Simulation summary

compound  symmetry  case  theory  work function Φ [eV]
CoZrSi$_{3}$(100)  Cmmm, No. 65  7.6 Å film  r²SCAN  4.56